Calculated properties

rhombohedral In<sub>4</sub>Al<sub>3</sub>PAs<sub>6</sub> (R3m)
functional: optB86b-vdW
theoretical E<sub>g</sub>: 0.37 eV